Computed values

## Ti5TaO12 in #12
r²SCAN results
a-axis lattice constant: 8.856 Å
b-axis length: 6.585 Å
unit cell dimension c: 7.196 Å
D_calc: 5.271 g cm⁻³
mean distance to the closest neighbouring atom: 1.951 Å
lattice angle β of the conventional cell: 113.2 degrees

## Hf6CrSn2 in P-62m
MS1 results
atomic volume: 21 Å³/atom

## GaInSc2O6 in #148, R-3 ordered phase, 67% dissimilar pairs
B3LYP results
calculated band-gap energy: 5.4 eV

## C6H22Br4N2Sn in P-1, at 3 GPa
r²SCAN results
reciprocal of the direction-averaged inverse hole effective mass: 2.292 m₀

## AlHg2AgSe4 in #121
OFR2 results
remark: doubtful: it includes the strain energy of another functional's geometry
ΔE_f: -0.4 eV per atom

## Tl2GeBr3Cl2I in #8
GGA-PBEsol results
ΔE_f: -0.8 eV per atom

## TaCoS2 in P21/c, at 6 GPa
rev-vdW-DF2 results
net magnetic moment μ: 0.1 μB/atom

## InPtTi6 in #200
HSE results
calculated band-gap energy: 0.0 eV

## Cd2Mg2Cs4Sb3As in #42, 1 GPa
HSE results
calculated band-gap energy: 0.9 eV

## HfGe2SiO8 in #59
r²SCAN results
ΔE_f: -2.5 eV per atom

## Ga2F3 in C2/m
HSE results
calculated direct band gap: 3.569 eV
optical transition energy (median): 6.374 eV

## SnHgSeTe in #186, 1.5 GPa
HSE results
calculated band-gap energy: 0.4 eV

## SnAuYS3 in #63
LMBJ results
calculated band-gap energy: 1.2 eV

## W5As4 in I4/m
GGA-PBEsol results
ΔE_f: -0.1 eV per atom

## D022 Al3Nb in #139, (110) in-plane biaxial strain of -1%
LDA results
average DOS within approximately ±0.2 eV of the Fermi level: 0.156 states/eV per atom
mean Fermi velocity ⟨v_F⟩: 2.951 10⁵ m/s
energy difference ΔE with respect to the unstrained lattice: 3.595 meV atom⁻¹
mean in-plane normal stress in the tension-positive convention: -3.702 GPa

## KFeF6 in R-3
MS1 results
ΔE_f: -2.1 eV per atom

## Tl2LaAcTe3Se in #12, +1% biaxial strain in (001), no Poisson relaxation
r²SCAN results
reciprocal of the direction-averaged inverse hole effective mass: 0.331 m₀
energy difference ΔE with respect to the unstrained lattice: 1.606 meV atom⁻¹
mean in-plane normal stress in the tension-positive convention: 0.659 GPa

## C6H22N2O6P2 in #14
optB86b-vdW results
remark: doubtful: it includes the strain energy of another functional's geometry
ΔE_f: -0.7 eV per atom

## ScFeO3 in R-3c
GGA-PBEsol results
ΔE_f: -2.3 eV per atom

## Ti3Nb2ZrGe2Si in #38
SCAN results
average DOS within approximately ±0.2 eV of the Fermi level: 0.334 states/eV per atom

## RhCsSe2 in #166
LDA results
ΔE_f: -0.8 eV per atom

## AlB2-type NbB2, +4.5% shear deformation between [1-100] and [11-20]
SCAN results
calculated band-gap energy: 0.0 eV
lab value: unstrained NbB2 (AlB2 type, P6/mmm): band gap = 0 eV (a metal, no gap)

## Y2O3 in #60
r²SCAN results
relative energy vs. the Ia-3 polymorph: 63.85 meV atom⁻¹

## Al5Zn in Pmma
MACE-MPA-0 (machine-learned potential) results
ΔE_f: 0.0 eV per atom